DFT results

When F (No. 69) is calculated with LDA, the electron effective mass m* is 0.96 m_e. We ran PBEsol on Nb2MoIr3Co6 (No. 47) (+1.2% biaxial strain parallel to (001)) and found that its V/N is 12.7 A^3/atom.